Simulation summary

low-cristobalite SiO$_2$(101) carrying 4.9 single (Q³) SiOH groups per 100 Å², reaction O-In(acac)2* + H2O → O-In(OH)(acac)* + Hacac (co-reactant's ligand exchange; following O-H* + In(acac)3 → O-In(acac)2* + Hacac; the grafted In is bonded to one O and one OH of the surface), A$_{cell}$ = 1.63 nm² / r2SCAN+rVV10 / length of the new In-O bond in the product 2.02 Å / length of the new H-O bond in the product 0.97 Å
hydroxylated wurtzite ZnO(10$\bar{1}$0) with 3.0 terminal OH, 3.0 bridging OH and 3.0 H$_2$O per nm², reaction O-H* + InMe3 → O-InMe2* + CH4 (first ligand exchange), in-plane supercell area 1.34 nm² / r2SCAN+rVV10 / length of the new In-O bond in the product 2.24 Å